Calculated properties

1. the gas-phase dissociative electron attachment e⁻ + tBuI → tBu⁻ + I, parent molecule: tert-butyl iodide: ωB97M-V//ωB97X-D3(BJ) (remark: not checked against measurements) thermodynamic threshold (T = 0 K) 2.35 eV